Relaxed structures from a DFT study of Mg on In's site next to a vacancy of P in InP (F-43m)

They can include metastable forms and reference structures, such as a clean host or a free molecule. Learned potentials proposed many of the starting structures, and made any amorphous part.

A periodic cell (In127MgP127, charge +2), relaxed in r2SCAN:
255
Lattice="-11.8135 11.8135 11.8135 11.8135 -11.8135 11.8135 11.8135 11.8135 -11.8135" pbc="T T T"
In 11.812 11.812 -11.809
In 11.813 8.858 -8.859
In 8.866 11.813 -8.859
P 7.385 7.381 -7.381
P 13.295 7.387 -7.383
P 10.34 10.337 -7.384
P 7.389 13.286 -7.379
In 8.857 8.869 -5.915
In 5.915 11.809 -5.906
P 13.293 4.433 -4.432
P 4.429 7.382 -4.428
P 10.35 7.396 -4.443
P 7.385 10.334 -4.427
P 4.445 13.274 -4.411
P 7.381 16.236 -4.434
P 4.428 19.195 -4.429
In 17.733 2.958 -2.955
In 8.846 5.95 -2.997
In 14.771 5.911 -2.958
In 5.899 8.865 -2.957
In 11.817 8.873 -2.955
In 8.859 11.819 -2.955
In 2.953 11.81 -2.935
In 5.915 14.769 -2.941
In 2.956 17.723 -2.945
P 13.314 1.51 -1.501
P 19.203 1.479 -1.48
P 4.424 4.428 -1.475
P 16.245 4.433 -1.48
P 10.369 4.453 -1.5
P 1.476 7.38 -1.471
P 7.38 7.384 -1.474
P 13.293 7.385 -1.48
P 4.434 10.335 -1.468
P 10.338 10.343 -1.48
P 1.477 13.289 -1.469
P 7.386 13.288 -1.472
P 4.426 16.238 -1.476
In 8.513 3.275 -0.322
In 14.825 2.941 0.013
In 2.934 2.955 -0.002
In 5.858 5.949 -0.006
In 11.8 5.965 0.013
In 2.941 8.868 -0.002
In 8.847 8.887 -0.012
In 5.905 11.819 0.004
In 2.952 14.766 0.006
In 8.858 14.767 0.005
In -0.001 17.719 0.005
In 5.9 17.712 0.002
In 2.944 20.667 0.002
P 13.313 4.453 1.444
P 13.317 -1.52 1.526
P 19.202 -1.481 1.481
P -1.477 1.475 1.479
P 4.405 1.476 1.478
P 16.282 1.475 1.479
P 1.469 4.43 1.478
P 7.339 4.457 1.526
P 4.411 7.398 1.493
P 10.334 7.421 1.479
P 1.472 10.34 1.479
P 7.379 10.342 1.482
P 4.429 13.292 1.479
P 1.474 16.241 1.478
P 7.379 16.242 1.478
P -1.476 19.196 1.479
P 4.418 19.186 1.471
P 1.474 22.147 1.478
In 14.819 0.01 2.943
In 8.87 5.959 2.943
In -0.004 8.858 2.948
In 2.955 11.813 2.948
In -0.003 14.764 2.947
In 17.728 -2.954 2.958
In 2.942 -0.013 2.967
In -0.001 2.948 2.955
In 5.856 2.921 2.989
In 17.747 2.965 2.966
In -2.948 5.909 2.954
In 2.935 5.907 2.957
In 14.81 5.95 2.967
In 5.906 8.868 2.958
In 11.825 8.887 2.966
In 8.859 11.82 2.954
In 5.904 14.767 2.955
In 2.948 17.715 2.955
Mg 8.561 -0.299 3.252
In 12.135 3.275 3.3
P 7.386 -4.412 4.427
P 4.446 -1.473 4.427
P 10.368 -1.476 4.43
P 16.243 -1.483 4.437
P 1.474 1.476 4.434
P 7.384 1.508 4.429
P -1.48 4.426 4.427
P 4.412 4.441 4.436
P 16.245 4.428 4.433
P 1.468 7.388 4.432
P 7.377 7.383 4.436
P 13.287 7.384 4.433
P -1.482 10.333 4.425
P 4.427 10.339 4.433
P 10.332 10.342 4.434
P 1.48 13.292 4.424
P 7.383 13.294 4.43
P -1.475 16.247 4.424
P 4.433 16.25 4.431
P 13.317 1.427 4.475
P 10.287 4.457 4.474
In 5.912 -5.896 5.901
In 11.811 -5.915 5.913
In 17.713 -5.903 5.901
In 8.891 -2.959 5.913
In 14.76 -2.959 5.913
In 2.963 -2.948 5.902
In -0.001 -0.001 5.91
In 5.9 0.031 5.913
In -2.948 2.95 5.909
In 2.944 2.952 5.913
In -5.902 5.911 5.914
In 0.001 5.895 5.899
In 5.9 5.9 5.913
In -2.958 8.86 5.899
In 2.957 8.853 5.901
In 8.856 8.868 5.907
In 0.011 11.801 5.88
In 5.915 11.811 5.898
In -2.967 14.778 5.88
In 2.955 14.771 5.894
In 0.003 17.722 5.894
In 11.782 -0.036 5.958
In 8.824 2.921 5.957
In 14.809 2.959 5.956
In 11.819 5.949 5.955
P -1.479 13.288 7.345
P 7.383 -7.377 7.38
P 13.29 -7.389 7.387
P 4.431 -4.429 7.382
P 10.342 -4.441 7.395
P 1.482 -1.477 7.38
P 7.386 -1.473 7.367
P 13.301 -1.482 7.402
P -1.476 1.475 7.384
P 4.418 1.482 7.395
P 10.336 1.476 7.408
P 1.471 4.43 7.387
P 7.377 4.441 7.401
P 13.288 4.428 7.389
P -1.494 7.365 7.368
P 4.428 7.383 7.385
P 10.32 7.398 7.402
P -4.437 10.33 7.384
P 1.474 10.334 7.382
P 7.381 10.339 7.386
P 13.281 10.334 7.379
P 4.443 13.304 7.37
P -4.433 16.241 7.382
In 5.912 -2.948 8.85
In 0.005 8.812 8.818
In -2.944 11.824 8.807
In 2.997 11.8 8.816
In -5.956 14.773 8.818
In -0.013 14.754 8.802
In 11.808 -8.861 8.861
In 8.858 -5.912 8.865
In 14.758 -5.904 8.857
In 11.812 -2.96 8.869
In 2.948 -0.001 8.865
In 8.846 -0.013 8.87
In -0.001 2.948 8.862
In 5.9 2.952 8.869
In 11.814 2.955 8.879
In -2.958 5.889 8.86
In 2.956 5.899 8.857
In 8.856 5.906 8.878
In -5.913 8.855 8.867
In 5.912 8.853 8.856
In 11.815 8.868 8.872
In 8.865 11.813 8.858
P 13.282 -10.338 10.336
P 10.335 -7.386 10.339
P 7.382 -4.426 10.331
P 4.433 -1.477 10.331
P 10.335 -1.48 10.339
P 1.474 1.475 10.339
P 7.379 1.476 10.339
P -1.479 4.423 10.337
P 4.426 4.43 10.342
P 10.335 4.43 10.344
P -4.436 7.366 10.326
P 1.474 7.379 10.339
P 7.381 7.387 10.345
P 13.284 7.38 10.337
P -7.402 10.331 10.326
P -1.526 10.293 10.31
P 4.431 10.334 10.339
P 10.334 10.34 10.341
P -4.475 13.24 10.31
In 0.322 11.467 11.491
In 8.866 -8.863 11.816
In 5.919 -5.905 11.809
In 11.808 -5.908 11.814
In 8.859 -2.956 11.813
In 2.955 -2.941 11.809
In -0.003 0.006 11.816
In 5.903 -0.001 11.814
In 11.808 -0.002 11.814
In 2.951 2.948 11.814
In 8.858 2.948 11.814
In 0.001 5.889 11.813
In 5.915 5.895 11.812
In -2.989 8.81 11.845
In 2.995 8.812 11.808
In 8.865 8.858 11.817
In -5.959 11.778 11.845
In 5.933 11.801 11.802
P 7.389 -7.38 13.288
P 4.442 -4.417 13.277
P 10.335 -4.43 13.289
P 1.479 -1.471 13.288
P 7.383 -1.476 13.287
P -1.479 1.478 13.292
P 4.429 1.475 13.289
P 10.335 1.475 13.29
P 1.476 4.423 13.292
P 7.386 4.425 13.293
P -1.478 7.36 13.291
P 4.445 7.365 13.307
P -4.43 10.338 13.259
In -5.914 8.855 14.736
In 5.915 -2.945 14.77
In 2.955 0.005 14.767
In 8.859 -0.001 14.761
In 5.904 2.95 14.761
In -0.006 2.953 14.769
In -2.967 5.898 14.78
In 2.953 5.889 14.771
In 8.859 5.909 14.762
In -0.032 8.81 14.802
P 7.38 -4.433 16.242
P 4.427 -1.479 16.242
P 1.471 1.474 16.241
P 7.379 1.472 16.238
P -1.478 4.429 16.247
P 4.434 4.422 16.246
P 1.487 7.366 16.25
In 2.957 -2.948 17.727
In -0.004 0.006 17.722
In 5.906 -0.004 17.712
In -2.955 2.954 17.723
In 2.941 2.955 17.712
P -1.479 1.478 19.197
P 4.41 1.46 19.181
In 2.934 -0.004 20.673
